First-principles data

* GaP (gallium phosphide), interstitial C atom, charge +1, 1 unpaired electron: r2SCAN meta-GGA C self-force constant along the softest principal axis 3.5 eV/Å², on-site force constant of C along the intermediate principal axis 22.7 eV/Å², on-site force constant of C along the stiffest direction 30.6 eV/Å²